Calculated properties

PbUO2F4 (P-3m1) by r²SCAN -> energy of formation -3.06 eV per atom
Mg1 Rh1 Si1 (Pnma), wavelength: 633, thickness: 10 by PBEsol, for the best-conducting or the mean polarisation (remark: above a zero of ε1 at 3.82 eV that is too damped to count) -> energy of the lowest plasmon for the best-conducting or the mean polarisation 18.38 eV
distrontium germanide (Sr2Ge) (Fm-3m) by HSE06 -> calculated least direct gap 0.74 eV
K1 Sb1 (P2_1/c) by r2SCAN+rVV10 -> mean electron mass 0.51 electron masses
Mo1 S4 W1 (P-6m2) by r2SCAN+D4 -> calculated Kane energy of the transition across the least direct gap 0.24 eV, calculated height of the onset of absorption above the band gap 0.80 eV
F2 H1 K1 Mg1 (P4/mmm) by DD-RSH-CAM -> calculated band gap 9.96 eV
NaLi5As2 (P4/mmm), at: M by r2SCAN, harmonic -> lowest optical phonon at Γ (negative if imaginary) by r2SCAN 69 cm⁻¹, highest phonon at Γ without the LO shift by r2SCAN 430 cm⁻¹, lowest phonon among the waves that double the cell (negative if imaginary) by r2SCAN -55 cm⁻¹, most imaginary phonon (negative, or 0 if there is none) by r2SCAN -55 cm⁻¹, top of the phonon spectrum by r2SCAN 453 cm⁻¹, lowest phonon at M (negative if imaginary) by r2SCAN -55 cm⁻¹
Cd2 O3 Rb2 (P2_1/c), temperature: 300 by r²SCAN -> lattice thermal conductivity in its best direction at 300 K by the Boltzmann equation in r2SCAN 1.79 W/(m K), mean lattice thermal conductivity with one isotope of each element at 300 K by the Boltzmann equation in r2SCAN 1.45 W/(m K), share of the heat-carrying phonons' scattering that is by four-phonon collisions at 300 K by the Boltzmann equation in r2SCAN 20 %, free path beyond which half of the heat is carried at 300 K by the Boltzmann equation in r2SCAN 7.1 nm